First-principles data

Within DFT (r2SCAN), rhombohedral LiCa2Pd3 [R-3m, no. 166] is found to have a palladium 4d occupation number per atom of 9.6 and a DOS-weighted average of E − EF over occupied Pd 4d states of -2.80 eV.
langasite-type lanthanum gallogermanate was studied in DFT (r2SCAN), where its oxygen 2p occupation number per atom equals 4.9 and its centroid of the occupied O 2p PDOS (E_VBM = 0) equals -1.77 eV.
tetragonal ScRhGaAl4 [P4/mmm, no. 123] was studied in DFT (r2SCAN), where its gallium 4p occupation number per atom equals 2.4, its DOS-weighted average of E − EF over occupied Ga 4p states equals -3.49 eV, its aluminum 3p occupation number per atom equals 2.0 and its DOS-weighted average of E − EF over occupied Al 3p states equals -3.86 eV.
Within DFT (r2SCAN), SrCa2Ag9 [R-3m] is found to have a silver 4d occupation number per atom of 9.9 and a DOS-weighted average of E − EF over occupied Ag 4d states of -4.95 eV.
monoclinic Y10Al4Ge11 [C2/m, no. 12] was studied in DFT (r2SCAN), where its germanium 4p occupation number per atom equals 2.9 and its DOS-weighted average of E − EF over occupied Ge 4p states equals -2.79 eV.
rhombohedral MnPaBr6 [R-3, no. 148] was studied in r2SCAN+U+rVV10, where its manganese 3d occupation number per atom equals 5.2, its centroid of the occupied Mn 3d PDOS (E_VBM = 0) equals -4.95 eV, its protactinium 6d occupation number per atom equals 2.2, its protactinium 5f occupation number per atom equals 1.8, its centroid of the occupied Pa 5f PDOS (E_VBM = 0) equals -1.17 eV and its bromine 4p occupation number per atom equals 5.3.
Within r2SCAN+rVV10, monoclinic C10H7N3O5Zn [Cc, no. 9] is found to have a nitrogen 2p occupation number per atom of 3.4, a centroid of the occupied N 2p PDOS (E_VBM = 0) of -4.84 eV, a hydrogen 1s occupation number per atom of 0.6 and a centroid of the occupied H 1s PDOS (E_VBM = 0) of -6.22 eV.
tetragonal V4MoRh5 [P4/mmm, no. 123] was studied in DFT (r2SCAN), where its vanadium 3d occupation number per atom equals 3.8, its DOS-weighted average of E − EF over occupied V 3d states equals -2.06 eV, its molybdenum 4d occupation number per atom equals 5.2, its DOS-weighted average of E − EF over occupied Mo 4d states equals -2.79 eV, its rhodium 4d occupation number per atom equals 8.2 and its DOS-weighted average of E − EF over occupied Rh 4d states equals -3.25 eV.
Within DFT (r2SCAN), triclinic Ag5Au4Ga [P-1, no. 2] is found to have a silver 4d occupation number per atom of 9.9, a DOS-weighted average of E − EF over occupied Ag 4d states of -4.78 eV, a gold 5d occupation number per atom of 9.8, a DOS-weighted average of E − EF over occupied Au 5d states of -4.48 eV, a gallium 4s occupation number per atom of 1.5 and a DOS-weighted average of E − EF over occupied Ga 4s states of -6.42 eV.
Ca5Y3Mn3Ti5O24 [P1] was studied in r2SCAN+U, where its yttrium 4d occupation number per atom equals 1.2, its centroid of the occupied Y 4d PDOS (E_VBM = 0) equals -4.37 eV, its manganese 3d occupation number per atom equals 4.9, its centroid of the occupied Mn 3d PDOS (E_VBM = 0) equals -4.20 eV, its titanium 3d occupation number per atom equals 1.9 and its centroid of the occupied Ti 3d PDOS (E_VBM = 0) equals -4.89 eV.
C26H31N3O6 [P1] was studied in r2SCAN+rVV10, where its carbon 2p occupation number per atom equals 2.7, its centroid of the occupied C 2p PDOS (E_VBM = 0) equals -4.60 eV, its hydrogen 1s occupation number per atom equals 0.7, its centroid of the occupied H 1s PDOS (E_VBM = 0) equals -4.69 eV, its oxygen 2p occupation number per atom equals 4.6 and its centroid of the occupied O 2p PDOS (E_VBM = 0) equals -3.53 eV.
niobium metal was studied in DFT (r2SCAN), where its niobium 4d occupation number per atom equals 4.2 and its DOS-weighted average of E − EF over occupied Nb 4d states equals -1.64 eV.
Within DFT (r2SCAN), Sr2Au [Cmc21] is found to have a gold 5d occupation number per atom of 9.9 and a DOS-weighted average of E − EF over occupied Au 5d states of -4.75 eV.
cubic Sr2RuTaO6 [Fm-3m, no. 225] was studied in DFT (r2SCAN), where its ruthenium 4d occupation number per atom equals 6.2, its DOS-weighted average of E − EF over occupied Ru 4d states equals -3.09 eV, its tantalum 5d occupation number per atom equals 2.5, its DOS-weighted average of E − EF over occupied Ta 5d states equals -6.12 eV, its oxygen 2p occupation number per atom equals 5.1 and its DOS-weighted average of E − EF over occupied O 2p states equals -4.94 eV.
orthorhombic PbAlO(BO3) [Pbcn, no. 60] was studied in DFT (r2SCAN), where its boron 2p occupation number per atom equals 1.1, its centroid of the occupied B 2p PDOS (E_VBM = 0) equals -5.10 eV, its oxygen 2p occupation number per atom equals 5.0 and its centroid of the occupied O 2p PDOS (E_VBM = 0) equals -3.29 eV.
Within r2SCAN+rVV10, monoclinic TlZrS2Cl [P21/m, no. 11] is found to have a thallium 6s occupation number per atom of 1.9, a centroid of the occupied Tl 6s PDOS (E_VBM = 0) of -3.90 eV, a thallium 6p occupation number per atom of 0.8, a zirconium 4d occupation number per atom of 2.5, a sulfur 3p occupation number per atom of 4.6 and a centroid of the occupied S 3p PDOS (E_VBM = 0) of -2.29 eV.
monoclinic BiGa2AlS6 [C2/c, no. 15] was studied in DFT (r2SCAN), where its aluminum 3p occupation number per atom equals 1.6, its sulfur 3p occupation number per atom equals 4.7 and its centroid of the occupied S 3p PDOS (E_VBM = 0) equals -2.35 eV.
tetragonal molybdenum monoboride [I41/amd, no. 141] was studied in DFT (r2SCAN), where its molybdenum 4d occupation number per atom equals 5.1, its DOS-weighted average of E − EF over occupied Mo 4d states equals -3.86 eV, its boron 2p occupation number per atom equals 2.4 and its DOS-weighted average of E − EF over occupied B 2p states equals -5.49 eV.
Within DFT (r2SCAN), tetragonal Mg4Pt15Sn [P4/mmm, no. 123] is found to have a platinum 5d occupation number per atom of 9.1, a DOS-weighted average of E − EF over occupied Pt 5d states of -3.32 eV, a tin 5s occupation number per atom of 1.5, a DOS-weighted average of E − EF over occupied Sn 5s states of -7.77 eV, a tin 5p occupation number per atom of 2.5 and a DOS-weighted average of E − EF over occupied Sn 5p states of -5.21 eV.
Within DFT (r2SCAN), monoclinic LiLa(CN2)2 [P21/m, no. 11] is found to have a lanthanum 5d occupation number per atom of 1.2, a centroid of the occupied La 5d PDOS (E_VBM = 0) of -3.72 eV, a lanthanum 4f occupation number per atom of 0.2, a centroid of the occupied La 4f PDOS (E_VBM = 0) of -2.29 eV, a carbon 2p occupation number per atom of 1.9 and a centroid of the occupied C 2p PDOS (E_VBM = 0) of -4.69 eV.
Within DFT (r2SCAN), Hf7Sb2As2 [Imm2] is found to have an arsenic 4s occupation number per atom of 1.4, a DOS-weighted average of E − EF over occupied As 4s states of -12.23 eV, an arsenic 4p occupation number per atom of 3.6 and a DOS-weighted average of E − EF over occupied As 4p states of -4.37 eV.
Within r2SCAN+rVV10, triclinic Y7Cu3Te12 [P1, no. 1] is found to have an yttrium 4d occupation number per atom of 1.9, a copper 3d occupation number per atom of 9.8, a centroid of the occupied Cu 3d PDOS (E_VBM = 0) of -2.50 eV, a tellurium 5s occupation number per atom of 1.7, a centroid of the occupied Te 5s PDOS (E_VBM = 0) of -11.02 eV and a tellurium 5p occupation number per atom of 4.6.
Within DFT (r2SCAN), rhombohedral LaY3Al4O12 [R32, no. 155] is found to have an aluminum 3p occupation number per atom of 0.6, a centroid of the occupied Al 3p PDOS (E_VBM = 0) of -3.92 eV, an oxygen 2p occupation number per atom of 5.0 and a centroid of the occupied O 2p PDOS (E_VBM = 0) of -2.24 eV.
Within DFT (r2SCAN), tetragonal cobalt thiogallate [I-42m, no. 121] is found to have a cobalt 3d occupation number per atom of 7.4, a centroid of the occupied Co 3d PDOS (E_VBM = 0) of -2.29 eV, a gallium 4s occupation number per atom of 1.0, a centroid of the occupied Ga 4s PDOS (E_VBM = 0) of -7.84 eV, a gallium 4p occupation number per atom of 1.7 and a sulfur 3p occupation number per atom of 4.7.